an optimally tuned hybrid (PBE-based, with a spin-orbit correction) run on Li3In3SiTe4Se4 (P2) finished: computed difference between the minimum direct gap and the fundamental gap with the optimally tuned hybrid functional = 0.00 eV
r2SCAN meta-GGA run on HfTaB4 (Immm) finished: bulk modulus B0 = 286 GPa
r2SCAN+rVV10 run on TlPrTe2 (R-3m), neutral Te vacancy defect (Vac(Te)) (remark: 4f moments left out) finished: total magnetic moment change ΔM upon vacancy formation = 0.00 μ_B
r2SCAN meta-GGA run on Pd2PtGe3 (Pnma) finished: V/N = 16.2 Å^3/atom
r2SCAN meta-GGA run on BaPtSb (10-13) (P63/mmc) finished: WF = 3.15 eV
r2SCAN meta-GGA run on elemental chromium (Cr) (Im-3m), without spin polarization finished: ΔEf = 0.26 eV atom⁻¹
r2SCAN meta-GGA run on Rh2InAl (P4/mmm), (110) surface (remark: on (110), with the saddle 0.61 eV below the gas) finished: r2SCAN H2(g) dissociative chemisorption barrier = 0 eV
r2SCAN+rVV10 run on CsAl3Sb2Te2 (I-4m2) finished: ΔEf = -0.58 eV atom⁻¹